DFT results

Formula; Symmetry; Case; Theory; Remark; Result
monoclinic B2CS3Zr6; C2/m, #12; (100) surface, 15.0 Å thick film; r²SCAN; -; density of states within about 0.2 eV of the Fermi level 0.281 states/eV per atom
rhombohedral CGe3Te4Y8; R-3m, #166; As on the Ge site, site fraction 1/6; rev-vdW-DF2; doubtful: it includes the strain energy of another functional's geometry; substitution energy -1.65 eV
monoclinic As2Cd; P21/c, #14; -; PET-MAD-S 1.6 (machine-learned potential); -; volume 27.5 Å³ per atom
monoclinic Al2AsGaP2; Cm, #8; -; HSE06; -; "theoretical widest gap near the Fermi level 2.150 eV; theoretical gap between filled and empty levels 2.150 eV"
rhombohedral Cd4STe4Zn; R3m, #160; (11-20) surface, 4.4 Å thick film; HSE06; -; theoretical smallest direct gap 2.847 eV
tetragonal La4Mg5Y; P4/mmm, #123; (110) surface, 11.0 Å thick film; r²SCAN; doubtful; density of states within about 0.2 eV of the Fermi level 1.132 states/eV per atom
tetragonal AlCo6Ge; P4/mmm, #123; neutral Ge-on-Al antisite defect, 32 atoms per supercell, pure elements as reference; SevenNet-0 (machine-learned potential); -; formation energy 0.60 eV
monoclinic HfS8Sn2Zr; C2/m, #12; As on the S site (next to 1 Hf, 1 Sn and 1 Zr), site fraction 1/32; PBEsol; -; "net spin moment of the cell 1.018 μB; largest spin moment on one atom 0.369 μB"